First-principles data

Formula  Case  Method  Remark  Binding energy (positive if bound) relative to interstitial F 5.1 Å into the GaN, Fermi level at the CBM of GaN [eV]
V_N–F pair near the Al2O3/GaN(0001) heterointerface  distance from interface 1 1.5 Å, within GaN, (0001) Ga-face in contact with Al2O3  DFT-HSE06  one site in one model; the defect moves or rebonds away from this site; includes a wider rearrangement of the stack; its depth differs with its charge; not checked against measurements  2.34